compound & case & method & remark & +2/+1 CTL referenced to the 4H-SiC VBM [eV] \\
\hline
C interstitial (C_i) near the interface, nitrided SiO$_{2}$ on 4H-SiC polar faces & 0.6 Å into the amorphous SiO2 from interface 2, the C face, (000-1), of 4H-SiC against nitrided SiO2, bonded to 1 N + 1 O + 1 Si at charge +2, bonded to 1 N + 1 O + 2 Si at charge -2 & HISS & one site in one model; a metastable level in HSE06; its depth differs with its charge; the same calculation in HSE06 missed its lab check & 0.25 \\